* clean TiN(100) surface, surface Ti atom (bonded to 5 N, and to O of the adsorbate; level with the adsorbate-free surface's top heavy atom; one of 2 alike) beside reacted BuPO3H2 (split into C4H10O3P (on Ti) and H (on Ti)), coverage 0.56 per nm²: r²SCAN on r²SCAN+rVV10 geometries (remark: other products may be lower) Bader charge of Ti (ground state) 1.97 e, Bader charge of Ti (with the core hole, counting its charge) 1.60 e
* hydroxylated anatase TiO2(001), with 4.7 terminal OH per nm², surface Ti atom (bonded to 5 O, and to F of the adsorbate; 1.5 Å below the adsorbate-free surface's top heavy atom) beside reacted HF (split into F (on Ti) and H (on O)), coverage 0.78 per nm²: r²SCAN on r²SCAN+rVV10 geometries (remark: the real surface's full reconstruction is left out; other products may be lower) Bader charge of Ti (ground state) 2.33 e, Bader charge of Ti (with the core hole, counting its charge) 2.14 e